Simulation summary

We ran r²SCAN ΔSCF on r²SCAN+rVV10 geometries on a surface O atom (bonded to Si, and to Hf of the adsorbate; 0.4 Å below the adsorbate-free surface's top heavy atom) beside the adsorbed product of the step Hf-O-H* + InMe3 → Hf-O-InMe2* + CH4 (earlier: HfCl4 binds at O-H and loses Cl as HCl, then H2O replaces the grafted group's Cl with OH, releasing HCl (three times)) on α-cristobalite SiO2 (101) with silanol number α_OH = 4.9 nm⁻² (single silanols) (surface coverage 0.61 nm⁻²) (remark: its lab check passed, but had no case like this; the product may have lower forms) and found that its O 1s core ionization energy (relative to the vacuum level of the surface with no adsorbate, calibrated using one experimental peak) is 537.12 eV, its O 1s CLS relative to the substrate component is -0.85 eV, its initial-state part of BE(O 1s) − BE(substrate O 1s) is -0.30 eV and its final-state component of the O 1s CLS (referenced to the substrate line) is -0.55 eV.
We ran ωB97M-V//ωB97X-D3(BJ) on gaseous Nb(NtBu)Br2⁺ (cation of: dibromo(tert-butylimido)niobium) and found that its spin multiplicity of the ground state is 1.